{"formula": "low-density amorphous InGaZnO4 (5.53 g/cm³)", "case": "O atom (bonded to 1 In, 1 Ga and 2 Zn at 1.87 to 2.14 Å), non-defective cell, melt-quench realization 8", "xc": "HSE06 on r2SCAN geometries", "remark": "such values missed their lab check; a learned potential made the glass", "quadrupole coupling C_Q of ¹⁷O [MHz]": 3.35}
{"formula": "amorphous In-Ga mixed oxide with a molar In-to-Ga ratio of 3:1", "case": "O atom (bonded to 2 In and 1 Ga; 3.21 Å from the defect) at interstitial H (charge +1; as a hydroxyl; nearest metals In at 2.6 Å, In at 2.6 Å, Ga at 2.8 Å, In at 2.8 Å and In at 3.2 Å)", "xc": "r2SCAN meta-GGA", "remark": "such values missed their lab check; a learned potential made the glass; includes a lasting rearrangement of the glass", "quadrupole coupling C_Q of ¹⁷O [MHz]": 5.42, "field-gradient asymmetry η": 0.34}